Calculated properties

| Formula | Case | Functional | Remark | Mean absolute nuclear quadrupole coupling constant C_Q of indium-115 across 32 sites where that atom is indium [MHz] | Smallest ¹¹⁵In NMR quadrupolar coupling magnitude C_Q among 32 sites where the atom in question is indium [MHz] | ¹¹⁵In nuclear quadrupole coupling constant C_Q (absolute value, maximum over 32 indium sites) [MHz] | ¹¹⁵In C_Q magnitude std. dev. (1σ, 32 In sites) [MHz] | Absolute value of C_Q(¹¹⁵In), averaged over the 12 sites with 3-fold oxygen coordination [MHz] | Absolute value of C_Q(¹¹⁵In), averaged over the 13 sites with 4-fold oxygen coordination [MHz] |
|---|---|---|---|---|---|---|---|---|---|
| amorphous InGaZnO4 of low density (5.53 g/cm³) | metal with a share of the trapped electrons at an O vacancy holding one H (charge -1; with two electrons trapped on metals) | HSE06 on r²SCAN geometries | such values missed their lab check, which had only other elements; a learned potential made the glass; some sites may ionize in a larger cell; some sites aren't minima in HSE06; some sites include a lasting rearrangement of the glass; most sites are probably less stable than at charge +1 | 339 | 151 | 594 | 117 | 378 | 303 |